DFT results

Cs2TlCl5 (No. 107) | PBEsol | Θ_D (elastic): 83.99 K
CsRbAg6TeS3 (No. 8) | HSE06 | Θ_D (elastic): 105.6 K
AgZnCdTlS4 (I-4) | r2SCAN | Θ_D (elastic): 212.1 K
Cu2HgGeTe4 (No. 31) | PET-OMAD-S+D3(BJ) (machine-learned potential) | Θ_D (elastic): 186.3 K
SnPb2CdS4 (No. 123) | PET-MAD-S 1.6 (machine-learned potential) | Θ_D (elastic): 238.9 K
VW7Mo4Pd4 (No. 107) | PBEsol | Θ_D (elastic): 350.9 K
Co2MgSi (Immm) | r2SCAN | Θ_D (elastic): 635.2 K
Li2Pb2S3 (No. 12) | r2SCAN | Θ_D (elastic): 218.8 K
Ag2GeS3 (No. 9) | PET-OMAD-S (machine-learned potential) | Θ_D (elastic): 220.0 K
FeAu5 (No. 12) | EAM (force field) | Θ_D (elastic): 193.9 K
Y2Ni3 (No. 64) | PBEsol | Θ_D (elastic): 270.3 K
Na2AuCoO4 (No. 38) | PBEsol (remark: not the ground state) | Θ_D (elastic): 251.6 K
Mg2LaPd (No. 63) | r2SCAN | Θ_D (elastic): 255.4 K
Ba4Mg4Ag4AlGa3 (R3m) | PET-OMAD-S (machine-learned potential) | Θ_D (elastic): 186.8 K
Pb4Sn4Se2Te3S3 (No. 12) | PBEsol | Θ_D (elastic): 219.6 K
ordered Sc0.75Al0.25N (No. 215) | HSE06 | Θ_D (elastic): 573.8 K
MgPdAu6 (No. 69) | PBEsol | Θ_D (elastic): 196.4 K
AgSi2As3 (No. 9) | PET-MAD-S 1.6 (machine-learned potential) | Θ_D (elastic): 294.2 K
Zr3C2 (Immm) | PBEsol | Θ_D (elastic): 553.5 K
Pd8AuSn2 (C2/m) | PBEsol | Θ_D (elastic): 258.5 K
Fe2Co3Sb4 (No. 8) | SevenNet-l3i5 (machine-learned potential) | Θ_D (elastic): 241.5 K
CsY2TlSe4 (No. 187) | PBEsol | Θ_D (elastic): 213.9 K
Lu4S5O3 (No. 8) | HSE06 | Θ_D (elastic): 271.0 K
HfAgAu7 (No. 42) | MACE-MPA-0 (machine-learned potential) | Θ_D (elastic): 148.8 K